Simulation summary

BaZnO$_{2}$ (space group P3$_{1}$21) by py-sc-fermi, on r2SCAN's energies with HSE06's band edges (remark: or more) → E$_{C}$ − E$_{F}$ at 300 K 0.64 eV